Simulation summary

Q: What does r2SCAN meta-GGA give for CdIn2S4 (I-4)?
A: The electron density-of-states effective mass is 0.22 m_e, the smallest principal value of the conduction-band effective mass tensor is 0.23 m_e, the effective electron mass m$_{n}$* in the direction of largest mass is 0.24 m_e, the energy separation to the next conduction band at the CBM is 1.89 eV, the density of states effective mass of holes m$_{dh}$ is 3.45 m_e and the smallest principal effective mass of holes is 1.16 m_e.
Experimentally, CdIn2S4 (Fd-3m) has a hole mass of 0.3 m_e. Experimentally, CdIn2S4 (phase not stated) has an electron mass of 0.19 m_e (70 to 500 K, Hall and Seebeck effects).

Task: estimate the r2SCAN meta-GGA result for defect chalcopyrite HgAl$_{2}$S$_{4}$.
Answer: electron density-of-states effective mass 0.29 m_e, smallest principal value of the conduction-band effective mass tensor 0.25 m_e, effective electron mass m$_{n}$* in the direction of largest mass 0.44 m_e, energy separation to the next conduction band at the CBM 1.53 eV, density of states effective mass of holes m$_{dh}$ 6.56 m_e and smallest principal effective mass of holes 2.28 m_e